Relaxed structures from a DFT study of these cases:
- the reaction Cu* + PEt3(g) → Cu(PEt3)* at a top Cu atom (originally bonded to 4 Cl) on CuCl2(001)
- the reaction Cu(PEt3)* + 2 Cl* → Cu vacancy + CuCl2(PEt3)(g) at a top Cu atom (originally bonded to 4 Cl) on CuCl2(001)
- the reaction Cu* + 2 Cl* → Cu vacancy + CuCl2(g) at a top Cu atom (originally bonded to 4 Cl) on CuCl2(001)
- the reaction Cu* + 2 Cl* + PEt3(g) → Cu vacancy + CuCl2(PEt3)(g) at a top Cu atom (originally bonded to 4 Cl) on CuCl2(001)
- the etch reaction CuCl2(s) + PEt3(g) → CuCl2(PEt3)(g) of bulk CuCl2 (C2/m)
- a top Cu atom (originally bonded to 4 Cl) carrying 1 PEt3 on CuCl2(001)

They can include metastable forms and reference structures, such as a clean host or a free molecule. Learned potentials proposed many of the starting structures, and made any amorphous part.

A slab (C6Cl60Cu30H15P, net moment 4 μB), relaxed in r2SCAN+rVV10 with the first 30 atoms held:
112
Lattice="13.0369 0 0 -2.5868 12.7777 0 0 0 27.5" pbc="T T F"
Cl 9.778 0.508 6
Cl 6.129 1.36 6
Cl 2.48 2.212 6.001
Cl 11.868 3.064 6
Cl 8.219 3.916 6
Cl 4.57 4.767 6.001
Cl 0.921 5.619 6
Cl 10.309 6.471 6
Cl 6.66 7.323 6.001
Cl 3.011 8.175 6
Cl -0.638 9.027 6
Cl 8.75 9.879 6
Cl 5.101 10.73 6
Cl 1.452 11.582 6
Cl -2.197 12.434 6.001
Cu 4.473 0.582 7.36
Cu 0.824 1.434 7.36
Cu 10.212 2.286 7.36
Cu 6.563 3.138 7.36
Cu 2.914 3.989 7.36
Cu -0.735 4.841 7.36
Cu 8.653 5.693 7.36
Cu 5.004 6.545 7.36
Cu 1.355 7.397 7.36
Cu 10.743 8.249 7.36
Cu 7.094 9.1 7.36
Cu 3.445 9.952 7.36
Cu -0.204 10.804 7.36
Cu 9.184 11.656 7.36
Cu 5.535 12.508 7.36
Cl 12.202 0.658 8.717
Cl 8.555 1.502 8.719
Cl 4.908 2.361 8.716
Cl 1.254 3.207 8.719
Cl 10.65 4.068 8.718
Cl 6.997 4.913 8.716
Cl 3.353 5.766 8.718
Cl -0.295 6.616 8.72
Cl 9.091 7.471 8.714
Cl 5.448 8.316 8.725
Cl 1.794 9.171 8.721
Cl -1.857 10.028 8.718
Cl 7.532 10.876 8.717
Cl 3.882 11.727 8.721
Cl 0.228 12.578 8.719
Cl 4.927 0.183 11.71
Cl 1.289 1.044 11.691
Cl 10.635 1.946 11.715
Cl 7.01 2.719 11.69
Cl 3.359 3.582 11.725
Cl -0.317 4.485 11.724
Cl 9.011 5.388 11.684
Cl 11.247 7.866 11.697
Cl 0.271 10.42 11.716
Cl 9.671 11.288 11.718
Cl 6.002 12.129 11.734
Cl 1.829 6.998 11.77
Cl 7.658 8.728 11.823
Cl 3.915 9.55 11.789
Cl 5.468 6.071 11.857
Cu 7.213 4.667 12.877
Cu 9.363 7.301 12.867
Cu 12.664 0.302 13.042
Cu 5.34 1.977 13.042
Cu -1.401 9.652 13.049
Cu 8.972 1.162 13.064
Cu 1.692 2.812 13.053
Cu 11.064 3.72 13.077
Cu 3.772 5.373 13.099
Cu 0.122 6.252 13.09
Cu 2.267 8.786 13.114
Cu 7.967 10.543 13.055
Cu 4.347 11.334 13.098
Cu 0.685 12.194 13.067
Cl 7.34 0.368 14.439
Cl 3.71 1.186 14.433
Cl 0.05 2.05 14.425
Cl 9.427 2.924 14.439
Cl 5.805 3.726 14.43
Cl 2.104 4.562 14.437
Cl 10.002 8.848 14.43
Cl -0.957 11.413 14.436
Cl 8.438 12.319 14.419
Cl 11.515 5.466 14.452
Cl 7.895 6.303 14.471
Cl 0.586 8.02 14.467
Cl 2.676 10.573 14.478
Cl 6.319 9.963 14.564
Cl 4.052 7.038 14.667
Cu 6.174 7.742 14.848
H 8.315 9.985 16.536
H 7.238 4.855 16.712
H 3.448 8.829 16.669
H 8.707 7.513 17.094
P 6.336 7.766 17.086
H 4.97 5.825 17.3
H 5.521 9.972 17.443
C 8.42 9.615 17.555
C 6.96 5.081 17.74
C 8.024 8.146 17.668
C 3.755 8.746 17.71
C 5.877 6.153 17.813
H 9.465 9.733 17.841
C 5.25 9.003 17.868
H 3.467 7.757 18.07
H 6.588 4.16 18.189
H 7.818 10.246 18.21
H 7.861 5.376 18.28
H 3.196 9.488 18.28
H 8.07 7.806 18.71
H 5.603 6.36 18.855
H 5.541 9.017 18.926

A slab (C6Cl60Cu30H15P, net moment 30 μB), relaxed in r2SCAN+rVV10 with the first 30 atoms held:
112
Lattice="13.0369 0 0 -2.5868 12.7777 0 0 0 27.5" pbc="T T F"
Cl 9.778 0.508 6
Cl 6.129 1.36 6
Cl 2.48 2.212 6.001
Cl 11.868 3.064 6
Cl 8.219 3.916 6
Cl 4.57 4.767 6.001
Cl 0.921 5.619 6
Cl 10.309 6.471 6
Cl 6.66 7.323 6.001
Cl 3.011 8.175 6
Cl -0.638 9.027 6
Cl 8.75 9.879 6
Cl 5.101 10.73 6
Cl 1.452 11.582 6
Cl -2.197 12.434 6.001
Cu 4.473 0.582 7.36
Cu 0.824 1.434 7.36
Cu 10.212 2.286 7.36
Cu 6.563 3.138 7.36
Cu 2.914 3.989 7.36
Cu -0.735 4.841 7.36
Cu 8.653 5.693 7.36
Cu 5.004 6.545 7.36
Cu 1.355 7.397 7.36
Cu 10.743 8.249 7.36
Cu 7.094 9.1 7.36
Cu 3.445 9.952 7.36
Cu -0.204 10.804 7.36
Cu 9.184 11.656 7.36
Cu 5.535 12.508 7.36
Cl 12.207 0.651 8.724
Cl 8.564 1.5 8.724
Cl 4.907 2.36 8.716
Cl 1.251 3.213 8.715
Cl 10.646 4.062 8.72
Cl 7.006 4.909 8.713
Cl 3.338 5.773 8.709
Cl -0.308 6.624 8.715
Cl 9.084 7.475 8.719
Cl 5.445 8.318 8.725
Cl 1.784 9.18 8.713
Cl -1.861 10.029 8.72
Cl 7.535 10.87 8.73
Cl 3.882 11.733 8.717
Cl 0.228 12.584 8.717
Cl 3.299 3.618 11.644
Cl 5.536 5.979 11.621
Cl 4.848 0.262 11.724
Cl 1.171 1.093 11.747
Cl 7.029 2.727 11.734
Cl -0.385 4.565 11.711
Cl 1.713 7.133 11.664
Cl 3.776 9.763 11.709
Cl 0.126 10.535 11.739
Cl 10.601 1.987 11.782
Cl 8.982 5.482 11.757
Cl 11.043 8.016 11.755
Cl 5.989 12.168 11.875
Cl 9.448 11.291 11.979
Cl 7.204 8.755 12.586
Cu 7.181 4.754 12.906
Cu 3.793 5.47 12.898
Cu 5.295 2.052 13.043
Cu 1.66 2.928 13.032
Cu 8.89 1.275 13.117
Cu 11.034 3.778 13.114
Cu 0.104 6.329 13.06
Cu 9.425 7.238 13.137
Cu 2.217 8.875 13.069
Cu -1.499 9.766 13.126
Cu 4.224 11.474 13.108
Cu 0.592 12.3 13.086
Cu 12.582 0.396 13.172
Cu 7.86 10.682 13.548
Cl 4.126 7.31 14.196
Cl 2.131 4.752 14.331
Cl 3.641 1.305 14.431
Cl 5.712 3.848 14.386
Cl 0.543 8.101 14.418
Cl 7.238 0.479 14.491
Cl 0.048 2.223 14.46
Cl 9.384 3.024 14.49
Cl 11.504 5.555 14.455
Cl 2.616 10.645 14.489
Cl -1.005 11.515 14.51
Cl 7.931 6.275 14.637
Cl 10.028 8.896 14.603
Cu 6.314 8.007 14.747
Cl 8.449 12.544 14.687
Cl 6.361 10.249 15.23
H 2.66 7.373 16.415
H 4.697 5.469 16.616
H 4.176 9.424 16.711
H 7.192 4.887 16.815
H 8.683 8.42 16.836
P 5.707 7.602 16.94
C 5.334 5.872 17.409
C 2.865 7.837 17.377
C 4.205 8.568 17.389
H 2.068 8.557 17.568
C 6.528 4.961 17.674
H 8.618 6.877 17.678
C 8.412 7.942 17.776
H 6.17 3.955 17.896
H 2.809 7.069 18.148
C 6.957 8.23 18.122
H 6.791 9.31 18.161
H 4.71 5.939 18.307
H 4.408 8.967 18.388
H 7.109 5.306 18.531
H 9.066 8.345 18.551
H 6.683 7.827 19.105

A slab (C6Cl60Cu30H15P, net moment 30 μB), relaxed in r2SCAN+rVV10 with the first 30 atoms held:
112
Lattice="13.0369 0 0 -2.5868 12.7777 0 0 0 27.5" pbc="T T F"
Cl 9.778 0.508 6
Cl 6.129 1.36 6
Cl 2.48 2.212 6.001
Cl 11.868 3.064 6
Cl 8.219 3.916 6
Cl 4.57 4.767 6.001
Cl 0.921 5.619 6
Cl 10.309 6.471 6
Cl 6.66 7.323 6.001
Cl 3.011 8.175 6
Cl -0.638 9.027 6
Cl 8.75 9.879 6
Cl 5.101 10.73 6
Cl 1.452 11.582 6
Cl -2.197 12.434 6.001
Cu 4.473 0.582 7.36
Cu 0.824 1.434 7.36
Cu 10.212 2.286 7.36
Cu 6.563 3.138 7.36
Cu 2.914 3.989 7.36
Cu -0.735 4.841 7.36
Cu 8.653 5.693 7.36
Cu 5.004 6.545 7.36
Cu 1.355 7.397 7.36
Cu 10.743 8.249 7.36
Cu 7.094 9.1 7.36
Cu 3.445 9.952 7.36
Cu -0.204 10.804 7.36
Cu 9.184 11.656 7.36
Cu 5.535 12.508 7.36
Cl 12.201 0.662 8.715
Cl 8.55 1.513 8.715
Cl 4.904 2.36 8.719
Cl 1.263 3.211 8.723
Cl 10.645 4.064 8.719
Cl 6.991 4.917 8.719
Cl 3.357 5.762 8.729
Cl -0.294 6.613 8.722
Cl 9.093 7.465 8.714
Cl 5.445 8.316 8.726
Cl 1.788 9.171 8.719
Cl -1.861 10.027 8.715
Cl 7.521 10.886 8.71
Cl 3.874 11.732 8.715
Cl 0.227 12.583 8.716
Cl 7.726 8.706 11.65
Cl 4.819 0.313 11.746
Cl 1.229 1.153 11.723
Cl 10.543 1.995 11.71
Cl 8.929 5.414 11.741
Cl 11.237 7.879 11.708
Cl 3.731 9.646 11.735
Cl 0.193 10.506 11.709
Cl 9.612 11.345 11.652
Cl 5.877 12.193 11.688
Cl 6.867 2.877 11.762
Cl -0.369 4.516 11.765
Cl 1.772 7.023 11.849
Cl 3.334 3.784 11.929
Cl 5.401 6.483 12.521
Cu 9.291 7.331 12.881
Cu 7.893 10.511 12.93
Cu 12.571 0.321 13.02
Cu -1.472 9.71 13.026
Cu 8.925 1.161 13.078
Cu 5.245 2.06 13.132
Cu 1.598 2.887 13.136
Cu 11.002 3.735 13.106
Cu 7.292 4.638 13.122
Cu -0.007 6.336 13.096
Cu 2.118 8.878 13.109
Cu 4.274 11.356 13.097
Cu 0.592 12.277 13.085
Cu 3.609 5.487 13.457
Cl 6.189 9.821 14.291
Cl 8.295 12.296 14.333
Cl 7.283 0.374 14.447
Cl -0.088 2.049 14.439
Cl 9.9 8.929 14.373
Cl -1.075 11.48 14.422
Cl 3.62 1.235 14.501
Cl 9.354 2.933 14.458
Cl 11.422 5.502 14.474
Cl 0.435 8.114 14.472
Cl 2.579 10.641 14.478
Cl 5.779 3.737 14.6
Cl 1.922 4.54 14.634
Cl 7.95 6.299 14.617
Cu 5.909 7.494 14.721
Cl 3.689 7.099 15.075
H 8.129 10.175 16.292
H 3.224 9.017 16.826
H 6.754 4.921 16.871
H 8.591 7.71 16.895
P 6.203 7.937 16.973
H 5.422 10.192 17.027
C 8.307 9.819 17.305
C 7.92 8.352 17.47
H 9.37 9.941 17.513
H 4.749 6.192 17.71
C 5.214 9.321 17.652
C 3.712 9.103 17.794
C 6.724 5.316 17.886
C 5.759 6.492 18.001
H 7.755 10.462 17.99
H 7.74 5.592 18.17
H 3.274 9.96 18.307
H 3.479 8.21 18.375
H 6.401 4.508 18.543
H 8.008 8.045 18.519
H 5.663 9.519 18.634
H 5.707 6.856 19.034

A slab (C6Cl60Cu30H15P, net moment 30 μB), relaxed in r2SCAN+rVV10 with the first 30 atoms held:
112
Lattice="13.0369 0 0 -2.5868 12.7777 0 0 0 27.5" pbc="T T F"
Cl 9.778 0.508 6
Cl 6.129 1.36 6
Cl 2.48 2.212 6.001
Cl 11.868 3.064 6
Cl 8.219 3.916 6
Cl 4.57 4.767 6.001
Cl 0.921 5.619 6
Cl 10.309 6.471 6
Cl 6.66 7.323 6.001
Cl 3.011 8.175 6
Cl -0.638 9.027 6
Cl 8.75 9.879 6
Cl 5.101 10.73 6
Cl 1.452 11.582 6
Cl -2.197 12.434 6.001
Cu 4.473 0.582 7.36
Cu 0.824 1.434 7.36
Cu 10.212 2.286 7.36
Cu 6.563 3.138 7.36
Cu 2.914 3.989 7.36
Cu -0.735 4.841 7.36
Cu 8.653 5.693 7.36
Cu 5.004 6.545 7.36
Cu 1.355 7.397 7.36
Cu 10.743 8.249 7.36
Cu 7.094 9.1 7.36
Cu 3.445 9.952 7.36
Cu -0.204 10.804 7.36
Cu 9.184 11.656 7.36
Cu 5.535 12.508 7.36
Cl 12.206 0.651 8.723
Cl 8.563 1.503 8.721
Cl 4.904 2.362 8.714
Cl 1.252 3.213 8.716
Cl 10.646 4.063 8.72
Cl 7.003 4.912 8.712
Cl 3.338 5.773 8.709
Cl -0.306 6.623 8.717
Cl 9.084 7.477 8.719
Cl 5.445 8.318 8.725
Cl 1.787 9.178 8.716
Cl -1.862 10.029 8.719
Cl 7.535 10.871 8.73
Cl 3.882 11.731 8.719
Cl 0.227 12.584 8.716
Cl 5.509 6.02 11.645
Cl 4.819 0.267 11.698
Cl 1.169 1.105 11.745
Cl 7.005 2.736 11.688
Cl 3.297 3.644 11.669
Cl -0.364 4.573 11.723
Cl 8.99 5.464 11.709
Cl 1.76 7.119 11.709
Cl 3.812 9.734 11.748
Cl 0.117 10.523 11.744
Cl 10.611 1.996 11.765
Cl 11.08 7.996 11.752
Cl 5.969 12.203 11.824
Cl 9.466 11.296 11.935
Cl 7.255 8.745 12.48
Cu 7.166 4.745 12.85
Cu 5.277 2.051 13.019
Cu 3.794 5.49 12.958
Cu 8.874 1.306 13.073
Cu 1.665 2.924 13.051
Cu 11.05 3.779 13.108
Cu 0.141 6.318 13.098
Cu 9.454 7.204 13.102
Cu 2.256 8.857 13.118
Cu -1.496 9.742 13.135
Cu 4.231 11.484 13.104
Cu 0.592 12.286 13.089
Cu 12.589 0.384 13.161
Cu 7.799 10.721 13.409
Cl 4.17 7.274 14.332
Cl 7.207 0.537 14.443
Cl 3.626 1.304 14.422
Cl 5.723 3.837 14.364
Cl 2.124 4.737 14.367
Cl 0.032 2.205 14.461
Cl 9.39 3.027 14.468
Cl 11.506 5.553 14.461
Cl 0.578 8.089 14.463
Cl 2.567 10.703 14.458
Cl -1.027 11.503 14.505
Cl 7.931 6.251 14.568
Cl 10.015 8.853 14.598
Cl 8.429 12.504 14.646
Cu 6.425 8.087 14.654
Cl 6.128 10.337 14.948
H 3.5 8.937 16.487
H 4.905 5.828 16.706
H 8.403 9.894 16.784
H 6.582 5.37 16.867
P 6.312 7.731 16.919
H 8.657 7.367 17.13
C 5.809 6.015 17.291
C 3.704 8.645 17.515
H 3.368 7.615 17.64
C 7.948 7.97 17.703
H 5.501 9.842 17.664
C 8.403 9.426 17.768
C 5.181 8.815 17.855
H 3.101 9.278 18.167
H 9.421 9.476 18.157
H 7.764 10.018 18.424
H 7.894 7.537 18.707
C 5.584 5.702 18.768
H 5.302 4.654 18.876
H 5.373 8.612 18.915
H 4.781 6.305 19.194
H 6.484 5.862 19.364

A molecule (C6Cl2CuH15P, net moment 1 μB), relaxed in r2SCAN+rVV10:
25
C6Cl2CuH15P
Cu -1.727 0.02 -2.007
Cl -2.907 -1.691 -1.591
Cl -1.112 1.658 -3.183
P -0.347 -0.101 -0.274
C 0.863 1.258 -0.148
C 0.213 2.597 0.186
C -1.235 -0.184 1.316
C -0.348 -0.308 2.552
C 0.62 -1.64 -0.408
C 1.307 -1.783 -1.764
H 1.357 1.313 -1.121
H 1.619 0.979 0.593
H 0.962 3.389 0.183
H -0.546 2.851 -0.554
H -0.251 2.584 1.174
H -1.864 0.708 1.371
H -1.919 -1.031 1.219
H 0.247 -1.221 2.53
H -0.965 -0.339 3.451
H 0.333 0.539 2.649
H 1.347 -1.667 0.408
H -0.094 -2.454 -0.252
H 0.574 -1.79 -2.572
H 2.007 -0.968 -1.952
H 1.865 -2.718 -1.807

A molecule (C6Cl2CuH15P, net moment 1 μB), relaxed in r2SCAN+rVV10:
25
C6Cl2CuH15P
Cu 0.594 2.664 -0.06
Cl 0.307 3.154 1.98
Cl 1.031 3.253 -2.04
P 0.009 0.522 -0.152
C -1.692 0.365 0.492
C -2.24 -1.057 0.582
C -0.005 -0.173 -1.839
C 1.39 -0.345 -2.433
C 1.047 -0.619 0.829
C 0.97 -0.4 2.336
H -1.682 0.855 1.469
H -2.317 0.99 -0.152
H -1.627 -1.685 1.229
H -3.247 -1.039 0.999
H -2.298 -1.535 -0.396
H -0.537 -1.128 -1.809
H -0.593 0.521 -2.445
H 1.313 -0.678 -3.469
H 1.969 -1.092 -1.889
H 1.934 0.599 -2.425
H 0.748 -1.638 0.557
H 2.071 -0.488 0.474
H -0.039 -0.564 2.716
H 1.635 -1.097 2.846
H 1.259 0.616 2.602
